DFT results

formula; space group; functional; remark; result; experimental value
orthorhombic BaSO4; Cmcm, #63; HSE06+BSE; -; "E_b (lowest direct exciton) 1.337 eV; refractive index n at 589 nm with electron-hole interaction 1.680"; BaSO4 (barite, Pnma): refractive index 1.636 (at 589 nm, single value)
monoclinic LaS2; C2/m, #12; HSE06+BSE; doubtful; "E_b (lowest direct exciton) 0.372 eV; lowest optically allowed excitonic transition energy 2.961 eV; refractive index n at 589 nm with electron-hole interaction 2.820"; -